DFT results

NaYTiNbO6 (P21) was studied in r2SCAN+rVV10, where its volumetric mass density equals 5.04 g cm⁻³, its energy above the lowest-energy combination of other phases equals 44 meV atom⁻¹, its atomisation energy per atom equals 6.64 eV per atom and its N(E_F) equals 0.26 per eV per atom.
Hf3 Ti1 (No. 187) was studied in r2SCAN, where its volumetric mass density equals 11.44 g cm⁻³, its energy above the lowest-energy combination of other phases equals 46 meV atom⁻¹, its atomisation energy per atom equals 5.90 eV per atom and its N(E_F) equals 0.68 per eV per atom.